Calculated properties

With PBE, we obtain for a slab cut parallel to the (10-11) plane of In (about 12 Å thick, with Sn for the outermost In) an electronic density of states near the Fermi level (within about 0.2 eV) of 0.465 states/eV per atom.

Calculations on the (010) facet of Ta2O5 (space group Cmmm) (13.0 Å film) with RPBE yield a calculated bandgap energy of 0.99 eV. In experiments on bulk Ta2O5 (phase not stated), the band gap is 3.9 eV.